r²SCAN run on monoclinic HfO2, vacancy-scandium pair (V_O–Sc_Hf), at the O site with 3 Hf neighbors (average distance 2.08 Å), spin moment 0 μB in the +1 charge state and 1 μB in the 0 charge state, with the 0 charge state in a metastable structure (remark: from an extrapolated curve; such barriers missed their lab check, and real ones can be far lower) finished: height of the crossing point above the initial-state minimum in the configuration coordinate diagram, electron capture at q = +1 = 0.01 eV
HSE06 run on alpha-Al2O3, vacancy-vacancy pair (V_O–V_O), overall spin moment 1 μB when the defect charge is +3, 0 μB when it is +2 (remark: one charge is never the lowest (negative U); a lower electronic state was found; the pair isn't bound at some charges; such barriers missed their lab check, and real ones can be far lower) finished: ΔEb for hole capture, q = +2 (classical, from potential energy curves along the configuration coordinate) = 0.32 eV, Marcus activation energy for hole capture by the defect in charge state +2 = 0.30 eV
HISS run on diamond cubic Si [Fd-3m], Al on Si's site next to Ga on Si's site, net spin 1 μB at charge -1 and 0 μB at charge -2 (remark: the pair isn't bound at some charges; from an extrapolated curve; such barriers missed their lab check, and real ones can be far lower) finished: ΔEb for hole capture, q = -2 (classical, from potential energy curves along the configuration coordinate) = 1.92 eV
HSE06 run on bixbyite In2O3 [Ia-3], N on O's site, net spin 2 μB at charge +3 and 1 μB at charge +2 (remark: from an extrapolated curve; such barriers missed their lab check, and real ones can be far lower) finished: height of the crossing point above the initial-state minimum in the configuration coordinate diagram, electron capture at q = +3 = 0.00 eV, Eb (Marcus), electron capture, q = +3 = 0.00 eV
DD-r2SCAN run on tetragonal SrTiO3 [I4/mcm], Re on Ti's site, net spin 1 μB at charge +2 and 2 μB at charge +1 (remark: the carrier changes its orbital on the way; depends on the cell's size; may include a distortion of the host itself; from an extrapolated curve; such barriers missed their lab check, and real ones can be far lower) finished: height of the crossing point above the initial-state minimum in the configuration coordinate diagram, electron capture at q = +2 = 0.04 eV, ΔEb for hole capture, q = +1 (classical, from potential energy curves along the configuration coordinate) = 0.62 eV
HISS run on ordered Hf0.5Zr0.5O2 [Pc], hydrogen-aluminum pair (H_i–Al_Zr), spin magnetic moments of 1 and 0 μB in charge states -1 and -2, respectively, metastable in charge state -2 (remark: one charge is never the lowest (negative U); such barriers missed their lab check, and real ones can be far lower) finished: height of the crossing point above the initial-state minimum in the configuration coordinate diagram, electron capture at q = -1 = 0.21 eV
r²SCAN run on alpha-quartz SiO2 [P3221], C on O's site next to interstitial Cu, net spin 1 μB at charge -2 and 0 μB at charge -3, in a metastable form at charge -3 (remark: one charge is never the lowest (negative U); an unsure charge correction; such barriers missed their lab check, and real ones can be far lower) finished: height of the crossing point above the initial-state minimum in the configuration coordinate diagram, electron capture at q = -2 = 0.26 eV, Eb (Marcus), electron capture, q = -2 = 0.23 eV
DD-r2SCAN run on hexagonal La2O3 [P-3m1], C on O's site, net spin 0 μB at charge +6 and 1 μB at charge +5, in a metastable form at charge +5 (remark: it has rearranged away from the named sites; one charge is never the lowest (negative U); an unsure charge correction; one vibration describes it poorly; from an extrapolated curve; such barriers missed their lab check, and real ones can be far lower) finished: height of the crossing point above the initial-state minimum in the configuration coordinate diagram, electron capture at q = +6 = 0.69 eV
HSE06 run on zinc blende Si0.5Ge0.5, vacancy-phosphorus pair (V_Si–P_Ge), ordered-alloy cell, N↑ − N↓ equivalent to 2 μB with defect charge -1 and 1 μB with defect charge -2 (remark: the spin is unsure; from an extrapolated curve; such barriers missed their lab check, and real ones can be far lower) finished: height of the crossing point above the initial-state minimum in the configuration coordinate diagram, electron capture at q = -1 = 0.01 eV, ΔEb for hole capture, q = -2 (classical, from potential energy curves along the configuration coordinate) = 1.24 eV
HISS run on B4 ZnO, antimony substituting for zinc, spin magnetic moments of 0 and 1 μB in charge states +3 and +2, respectively, metastable in charge state +3 (remark: one charge is never the lowest (negative U); from an extrapolated curve; such barriers missed their lab check, and real ones can be far lower) finished: height of the crossing point above the initial-state minimum in the configuration coordinate diagram, electron capture at q = +3 = 0.13 eV, Eb (Marcus), electron capture, q = +3 = 0.06 eV, Marcus activation energy for hole capture by the defect in charge state +2 = 0.19 eV
HSE06 run on 3C-SiC [F-43m], beryllium substituting for silicon, overall spin moment 1 μB when the defect charge is -1, 0 μB when it is -2 (remark: from an extrapolated curve; such barriers missed their lab check, and real ones can be far lower) finished: ΔEb for hole capture, q = -2 (classical, from potential energy curves along the configuration coordinate) = 0.44 eV
HISS run on rutile (TiO2), gold substituting for titanium, spin magnetic moments of 1 and 0 μB in charge states -2 and -3, respectively, metastable in charge state -2 (remark: depends on the cell's size; a lower state was found; such barriers missed their lab check, and real ones can be far lower) finished: height of the crossing point above the initial-state minimum in the configuration coordinate diagram, electron capture at q = -2 = 0.00 eV, Eb (Marcus), electron capture, q = -2 = 0.00 eV
HSE06 run on zinc blende InP [F-43m], ruthenium substituting for indium, overall spin moment 1 μB when the defect charge is 0, 2 μB when it is -1 (remark: from an extrapolated curve; such barriers missed their lab check, and real ones can be far lower) finished: ΔEb for hole capture, q = -1 (classical, from potential energy curves along the configuration coordinate) = 1.52 eV
HISS run on wurtzite AlN [P6_3mc], hydrogen-calcium pair (H_i–Ca_Al), spin magnetic moments of 0 and 1 μB in charge states 0 and -1, respectively, metastable in charge state -1 (remark: one charge is never the lowest (negative U); one vibration describes it poorly; the carrier changes its orbital on the way; from an extrapolated curve; such barriers missed their lab check, and real ones can be far lower) finished: height of the crossing point above the initial-state minimum in the configuration coordinate diagram, electron capture at q = 0 = 0.48 eV, Eb (Marcus), electron capture, q = 0 = 0.53 eV, Marcus activation energy for hole capture by the defect in charge state -1 = 0.91 eV
DD-r2SCAN run on sinoite (Si2N2O), phosphorus substituting for silicon, overall spin moment 0 μB when the defect charge is +1, 1 μB when it is 0 (remark: one charge is never the lowest (negative U); the carrier changes its orbital on the way; such barriers missed their lab check, and real ones can be far lower) finished: ΔEb for hole capture, q = 0 (classical, from potential energy curves along the configuration coordinate) = 1.69 eV
DD-r2SCAN run on zinc blende AlAs, chromium substituting for aluminum, overall spin moment 2 μB when the defect charge is +1, 3 μB when it is 0 (remark: may be a broken-symmetry spin state; from an extrapolated curve; such barriers missed their lab check, and real ones can be far lower) finished: ΔEb for hole capture, q = 0 (classical, from potential energy curves along the configuration coordinate) = 0.13 eV
HSE06 run on β-Ga2O3, vacancy-fluorine pair (V_Ga–F_O), CN(Ga site) = 4 O at 1.84 Å on average, CN(O site) = 3 Ga at 1.91 Å on average, total moment 1 μ_B in the -1 charge state and 0 μ_B in the -2 charge state, using the metastable structure of the -2 charge state (remark: the host also self-traps holes; from an extrapolated curve; such barriers missed their lab check, and real ones can be far lower) finished: ΔEb for hole capture, q = -2 (classical, from potential energy curves along the configuration coordinate) = 0.26 eV
HISS run on β-Si3N4 [P63/m], interstitial H next to interstitial H, net spin 0 μB at charge +2 and 1 μB at charge +1 (remark: one charge is never the lowest (negative U); the pair isn't bound at some charges; one vibration describes it poorly; such barriers missed their lab check, and real ones can be far lower) finished: ΔEb for hole capture, q = +1 (classical, from potential energy curves along the configuration coordinate) = 0.04 eV
HISS run on cubic GaAs, interstitial iron atom, spin magnetic moments of 4 and 3 μB in charge states +2 and +1, respectively, metastable in charge state +2 (remark: such barriers missed their lab check, and real ones can be far lower) finished: ΔEb for hole capture, q = +1 (classical, from potential energy curves along the configuration coordinate) = 0.00 eV, Marcus activation energy for hole capture by the defect in charge state +1 = 0.00 eV
DD-r2SCAN run on CuAu-I ordered In0.5Ga0.5As, chromium substituting for gallium, overall spin moment 3 μB when the defect charge is 0, 4 μB when it is -1 (remark: such barriers missed their lab check, and real ones can be far lower) finished: height of the crossing point above the initial-state minimum in the configuration coordinate diagram, electron capture at q = 0 = 0.00 eV, Eb (Marcus), electron capture, q = 0 = 0.00 eV, Marcus activation energy for hole capture by the defect in charge state -1 = 0.26 eV
r²SCAN run on wurtzite GaN [P63mc], Li on Ga's site next to interstitial F, net spin 0 μB at charge -1 and 1 μB at charge -2 (remark: a lower electronic state was found; one vibration describes it poorly; such barriers missed their lab check, and real ones can be far lower) finished: height of the crossing point above the initial-state minimum in the configuration coordinate diagram, electron capture at q = -1 = 0.45 eV, ΔEb for hole capture, q = -2 (classical, from potential energy curves along the configuration coordinate) = 0.01 eV
r²SCAN run on monoclinic InGaZnO4 [P2/m], vacancy-silicon pair (V_Ga–Si_Ga), no cation disorder, net spin moment 1 μB in charge state -1 and 0 μB in charge state -2, charge state -1 being a metastable configuration (remark: one charge is never the lowest (negative U); such barriers missed their lab check, and real ones can be far lower) finished: height of the crossing point above the initial-state minimum in the configuration coordinate diagram, electron capture at q = -1 = 0.11 eV, Eb (Marcus), electron capture, q = -1 = 0.17 eV, Marcus activation energy for hole capture by the defect in charge state -2 = 0.04 eV
DD-r2SCAN run on c-BN, nitrogen-on-boron antisite defect, spin magnetic moments of 1 and 0 μB in charge states -1 and -2, respectively, metastable in charge state -2 (remark: such barriers missed their lab check, and real ones can be far lower) finished: height of the crossing point above the initial-state minimum in the configuration coordinate diagram, electron capture at q = -1 = 0.00 eV, Eb (Marcus), electron capture, q = -1 = 0.00 eV
HISS run on m-ZrO2, zinc substituting for zirconium, overall spin moment 1 μB when the defect charge is -1, 0 μB when it is -2 (remark: one charge is never the lowest (negative U); the host also self-traps holes; from an extrapolated curve; such barriers missed their lab check, and real ones can be far lower) finished: ΔEb for hole capture, q = -2 (classical, from potential energy curves along the configuration coordinate) = 0.02 eV
HISS run on cubic Sc2O3 [Ia-3], N on O's site, net spin 1 μB at charge +4 and 2 μB at charge +3, in a metastable form at charge +3 (remark: it has rearranged away from the named sites; one charge is never the lowest (negative U); a lower electronic state was found; from an extrapolated curve; such barriers missed their lab check, and real ones can be far lower) finished: height of the crossing point above the initial-state minimum in the configuration coordinate diagram, electron capture at q = +4 = 0.54 eV
DD-r2SCAN run on cubic Y2O3 [Ia-3], N on O's site, net spin 2 μB at charge +3 and 1 μB at charge +2 (remark: it has rearranged away from the named sites; one charge is never the lowest (negative U); the host also self-traps holes; such barriers missed their lab check, and real ones can be far lower) finished: ΔEb for hole capture, q = +2 (classical, from potential energy curves along the configuration coordinate) = 0.05 eV, Marcus activation energy for hole capture by the defect in charge state +2 = 0.04 eV
HISS run on zinc-blende GaSb [F-43m], O on Sb's site, net spin 0 μB at charge +1 and 1 μB at charge 0 (remark: one charge is never the lowest (negative U); from an extrapolated curve; such barriers missed their lab check, and real ones can be far lower) finished: ΔEb for hole capture, q = 0 (classical, from potential energy curves along the configuration coordinate) = 0.04 eV
r²SCAN run on zinc blende ZnSe, chromium substituting for zinc, overall spin moment 4 μB when the defect charge is 0, 5 μB when it is -1 (remark: such barriers missed their lab check, and real ones can be far lower) finished: height of the crossing point above the initial-state minimum in the configuration coordinate diagram, electron capture at q = 0 = 0.00 eV, Eb (Marcus), electron capture, q = 0 = 0.00 eV
r²SCAN run on diamond-cubic Ge [Fd-3m], C on Ge's site next to N on Ge's site, net spin 1 μB at charge 0 and 0 μB at charge -1 (remark: from an extrapolated curve; such barriers missed their lab check, and real ones can be far lower) finished: ΔEb for hole capture, q = -1 (classical, from potential energy curves along the configuration coordinate) = 0.04 eV
HISS run on zinc blende CdTe [F-43m], antimony substituting for cadmium, overall spin moment 1 μB when the defect charge is +2, 0 μB when it is +1 (remark: such barriers missed their lab check, and real ones can be far lower) finished: height of the crossing point above the initial-state minimum in the configuration coordinate diagram, electron capture at q = +2 = 1.38 eV, Eb (Marcus), electron capture, q = +2 = 1.88 eV, ΔEb for hole capture, q = +1 (classical, from potential energy curves along the configuration coordinate) = 0.00 eV, Marcus activation energy for hole capture by the defect in charge state +1 = 0.00 eV